We ran GGA-PBE on strontium nickel oxide (SrNiO₂) in No. 62 (on the lattice of SrZnO2) and found that its density of states within about 0.4 eV of the Fermi level is 0.368 states/eV per atom, its spin polarisation near the Fermi level is -64.94 % and its largest spin moment on one atom is 1.498 μB.

When cerium yttrium iridium boride (CeYIr₆B₄) in No. 191 is calculated with GGA-PBE, the density of states within about 0.4 eV of the Fermi level is 0.629 states/eV per atom, the spin polarisation near the Fermi level is 14.47 % and the largest spin moment on one atom is 0.199 μB.

When Co₂Al₉ intermetallic in No. 14 is calculated with PW91, the density of states within about 0.4 eV of the Fermi level is 0.270 states/eV per atom.

When TaSeS in P-6m2 is calculated with PBE+D3(BJ) (remark: doubtful), the density of states within about 0.4 eV of the Fermi level is 0.627 states/eV per atom.